First-principles data

Within optB88-vdW//rev-vdW-DF2, SiH3SiH2SiH2 adsorbed on Si-terminated Mo3Si(110) (remark: the same calculation in rev-vdW-DF2 missed its lab check; an adsorbate has partly split) is found to have a reaction energy of formation from gaseous SiH4 and gaseous H2 of -1.69 eV. Within optB88-vdW//rev-vdW-DF2, adsorbed Ta(HBr)NBr4 on ε-TaN(10-11) (N termination) (remark: the same calculation in rev-vdW-DF2 missed its lab check) is found to have a formation energy referenced to solid Ta and gas-phase HBr, NH3 and H2 of -8.11 eV. Sc(MeCp)2 adsorbed on Al/Sc-terminated Al3Sc(111) was studied in rev-vdW-DF2 (remark: this method missed its lab check), where its formation energy with Sc(s), CH4(g) and H2(g) as reference states equals 8.93 eV. N on O's site in amorphous In-Ga-Zn oxide (In:Ga:Zn = 1:4:1) (at an O site originally bonded to Ga at 1.82 Å, Ga at 1.83 Å, Zn at 2.02 Å, Fermi level at the conduction band minimum, against ½N2 and ½O2) was studied in DD-PBE0 (remark: a learned potential made the glass; not checked against measurements, and a related check on crystals missed; a single hole may be bound too weakly; one site in one model), where its E_f (q = 0) equals 4.34 eV. Within DD-PBE0, O interstitial in 2:3:1 (In:Ga:Zn) amorphous In-Ga-Zn oxide (site-averaged, Fermi level at the conduction band minimum (n-type limit), ½O2 reference) (remark: a learned potential made the glass; not checked against measurements, and a related check on crystals missed) is found to have an E_f (q = 0) of 1.01 eV and an E_f (q = -2) of -2.05 eV. an interstitial O2 molecule in amorphous In-Zn oxide (In:Zn = 5:1) (mean over sites beside voids, Fermi level at the conduction band minimum, against O2 gas) was studied in HISS (remark: a learned potential made the glass; not checked against measurements, and a related check on crystals missed; without dispersion), where its E_f (q = 0) equals 1.02 eV, its E_f (q = -1) equals 0.08 eV and its E_f (q = -2) equals -0.23 eV. Within RPBE//rev-vdW-DF2, CH3CCHC(CH3)O(ads) on CoSi2(111) with Si termination (remark: the same calculation in rev-vdW-DF2 missed its lab check) is found to have a formation energy E_f with respect to gaseous CH4, H2O and H2 of 6.21 eV. CNH adsorbed on Si-terminated TiSi(210) (axes b < c < a) was studied in r²SCAN+rVV10//rev-vdW-DF2 (remark: the same calculation in rev-vdW-DF2 missed its lab check), where its formation energy E_f with respect to gaseous CH4, NH3 and H2 equals 2.07 eV.